Calculated properties

r2SCAN predicts that a Zn vacancy with added 2 H near the interface of amorphous HfO2 on amorphous InGaZn4O7 (2.2 Å into the amorphous InGaZn4O7 from interface 1) (remark: one site in one model; includes a wider rearrangement of the stack; not checked against measurements) has a binding energy, positive = bound, referenced to 2 separate H interstitial atoms 5.8 Å into the amorphous InGaZn4O7, at EF = E_mid(a-InGaZn4O7) of 1.69 eV and a binding energy, positive = bound, referenced to 2 separate H interstitial atoms 5.8 Å into the amorphous InGaZn4O7, at EF = EC(a-InGaZn4O7) of 1.69 eV.
r²SCAN with semicore states predicts that an O atom (bonded to 1 In, 1 Ga and 1 Zn at 1.86 to 2.09 Å) in low-density amorphous InGaZnO4 (4.75 g/cm³) (defect-free, quenched sample 5) (remark: such values missed their lab check; a learned potential made the glass) has an electric quadrupole coupling constant C_Q of the O-17 nucleus of 5.49 MHz.
rev-vdW-DF2 predicts that the reaction Mo((CH3)3CN)2(N(CH3)2)2* → Mo((CH3)3CN)(N(CH3)2)2* + (CH3)3CN* on Mo(110) precovered with 1.1 (CH3)3CN per nm² (1.75 nm² cell) (remark: this method missed its lab check on clean surfaces' barriers; an adsorbed state may be short-lived; only an estimate, as no saddle converged) has an activation energy from the adsorbed reactant of 0.60 eV.
r²SCAN+rVV10 gives wurtzite AlN with Mg on 16.7% of the cation sites and Hf on 16.7% of the cation sites ((0001) film at -1% biaxial strain, one quasi-random Al32Mg8Hf8N48 cell) (remark: not checked against measurements) an ε⊥(0) relative to c at fixed strain of 8.80 and a c-axis static dielectric constant, strain-clamped of 11.41.
PBE0-D3(BJ) gives gaseous WFCl5 a total dipole moment of 0.74 D, an energy of the highest occupied molecular orbital of -9.17 eV, a calculated E_LUMO − E_HOMO of 3.93 eV, a zero-point energy (ZPE) of 24.1 kJ mol⁻¹, a standard-state entropy at 298 K of 419 J/(mol K) and a harmonic vibrational frequency of the most intense IR band of 381 1/cm.
ωB97M-V//ωB97X-D3(BJ) gives gaseous AsOCl (name: chlorooxoarsenic) (remark: not checked against measurements) a VIE of 10.94 eV, an IP_ad of 10.66 eV, a vertical EA of 1.40 eV, an adiabatic EA of 1.71 eV and a VDE of the anion of 1.95 eV.
rev-vdW-DF2 with HSE06 band edges predicts that interstitial Al in rhombohedral Sb2Te3 [R-3m] (with the pure elements as reservoirs) (remark: an unsure finite-size correction; a lower state may be missing; not checked against measurements) has a formation energy with the Fermi level at midgap of 0.43 eV and a thermodynamically stable charge state at EF = E_VBM + Eg/2 of 1 e.
HSE06 ΔSCF on r²SCAN geometries predicts that Ga on Al's site next to O on N's site in wurtzite AlN [P63mc] (charge +1, atom: N with 3 Al at 1.89 to 1.90 Å and 1 Ga at 1.90 Å, 1.9 Å from the defect) (remark: such values missed their lab check) has an EB(N 1s) − EB(N 1s, perfect crystal) of 0.74 eV.
r²SCAN on HSE06 geometries predicts that F on O's site next to interstitial H in monoclinic HfO2 [P21/c] (charge +1, spin 1/2, on the O site with 3 Hf at a mean 2.08 Å, about C1 symmetry, nucleus: Hf with 7 O at 2.06 to 2.25 Å, 3.2 Å from the atom with the most spin) (remark: hardly checked against measurements for such a metal; this charge is never the stable one; the orbital term is left out, and may be large; the isotropic part lacks core polarization) has an isotropic hyperfine coupling constant of ¹⁷⁷Hf of -24.9 MHz and a ¹⁷⁷Hf anisotropic hyperfine parameter b (A∥ = a + 2b) of 4.86 MHz.
HISS gives V_O with 2 added F near the a-HfO2/a-SiO2 interface (1.2 Å into the amorphous HfO2 from interface 1) (remark: one site in one model; a nearby site is lower; a lower state of another sort isn't counted; a lower structure may be missing; includes a wider rearrangement of the stack; not checked against measurements) a passivation reaction energy referenced to F2 molecules, with the Fermi level at mid-gap of amorphous HfO2 (negative = exothermic) of -8.52 eV and a ΔE for passivation by 2 HF with H2 released, negative if exothermic, EF at mid-gap of a-HfO2 of -2.44 eV.
PBEsol ΔSCF on r²SCAN+rVV10 geometries predicts that an N atom (bonded to 2 H and C, and to Ru of the surface; donating an H bond to O) of intact adsorbed aniline on Ru(0001), with a quarter layer of O in hcp hollows (2×2) (coverage 0.99 per nm²) (remark: not checked against measurements) has a core-level N 1s binding-energy shift (relative to N bonded to 2 H and C in gaseous aniline, after adding the adsorbate-free surface's work function) of -0.07 eV.
r²SCAN with HSE06 band edges predicts that Hf substituting for Ta in orthorhombic tantalum(V) nitride (on the 4c site with 6 N neighbours at a mean 2.08 Å) (remark: spin-orbit coupling matters here, and is left out; less sure for a partly filled d or f shell; this method missed its lab check) has a (3+/-) charge transition level above the VBM of 0.65 eV and a (3+/-) charge transition level below the CBM of 1.62 eV.